Computed values

compound; space group; system; theory; remark; work function [eV]
W3Al8; -; (100) film, about 13 Å thick ({320} on the underlying tetragonal axes), with Cu for the outermost Al; r2SCAN meta-GGA; -; 4.35
TaNb2Co9; -; (0001) slab, about 12 Å thick (on the ordered crystal's own axes); r2SCAN meta-GGA; -; 4.81
Mg3Ga; P-6m2; (11-20) surface, 4.8 Å film; HISS; -; 3.45
HfGaAl; P4/nmm; (100) surface, 7.7 Å film; DFT-LDA; -; 4.40
MgTi2Ir2; P4/mbm; (101) surface, 10.9 Å film; BEEF-vdW; -; 3.95
MgNi4Ga3; R-3m; (10-10) surface, 3.6 Å film; r2SCAN meta-GGA; -; 3.96
Hf2Se; -; (0001) slab, about 12 Å thick, with Zr for the outermost Hf; r2SCAN meta-GGA; -; 4.12
CsNaSb; I4/mmm; (100) surface, 5.5 Å film; DFT (PBEsol); -; 1.81
RuB; Immm; (100) surface, 4.3 Å film; HSE06 hybrid DFT; -; 4.54
Hf2FeIn; P4/mmm; (110) surface, 8.6 Å film; HSE06 hybrid DFT; -; 4.35
BaPt3; R-3m; (10-10) surface, 7.9 Å film; HSE12s; doubtful; 3.61
Hf4Ru3Ir; I4/mmm; (100) surface, 9.1 Å film; r2SCAN meta-GGA; -; 4.45
Ti2Ga5; P4/mbm; (100) surface, 4.5 Å film; r2SCAN+SOC; -; 3.87
Ag5Cu; Amm2; (010) surface, 4.2 Å film; HSE06 hybrid DFT; -; 4.18
Ta3Nb8; C2/m; (001) surface, 6.2 Å film; HSE12; -; 3.69
PdNi4; I4/mmm; (101) surface, 10.1 Å film; HSE06 hybrid DFT; doubtful; 4.14
Ru4Ni3; C2/m; (001) surface, 15.2 Å film; DFT-LDA; -; 4.63
ScGeO; -; (100) film, about 7 Å thick (on the ordered crystal's own axes); HISS; -; 4.05
CaPd2Sn; P63/mmc; (10-10) surface, 7.9 Å film; HSE06 hybrid DFT; -; 3.42
SrZrPd2; P4/mmm; (110) surface, 7.2 Å film; mBEEF; -; 3.03
Au6Ag5Sn; -; (010) film, about 9 Å thick ({11-20} on the underlying hexagonal axes), with Cu for the outermost Ag; HSE06 hybrid DFT; -; 4.56
CaNiSb2; P4/nmm; (100) surface, 8.6 Å film; mBEEF; doubtful; 4.15
Ta5Pd; P4/mmm; (110) surface, 7.0 Å film; HSE06 hybrid DFT; -; 4.63
Mg4NiAu2; R-3m; (10-10) surface, 5.2 Å film; DFT-LDA; -; 3.95
PdAuIn2; P4/mmm; (110) surface, 7.0 Å film; HSE06 hybrid DFT; doubtful; 4.48
MgAl2B6; P6/mmm; (10-10) surface, 18.2 Å film; MS-B86bl; -; 4.90
La3NiSn; P63/mmc; (10-10) surface, 12.8 Å film; HSE06 hybrid DFT; -; 3.01
HfZr2Cu; P4/mmm; (110) surface, 8.9 Å film; r2SCAN+D3(BJ)-ATM+SOC; -; 3.88
Rh3Cu; I4/mmm; (100) surface, 7.5 Å film; r2SCAN meta-GGA; -; 5.02
Ni3GeSi; P-6m2; (11-20) surface, 7.6 Å film; DFT (PBEsol); -; 4.96
MnAu2Ag; I-4m2; (100) surface, 8.0 Å film; HSEsol; -; 4.47
PtPd6Au2; C2/m; (100) surface, 16.7 Å film; r2SCAN+SOC; -; 5.03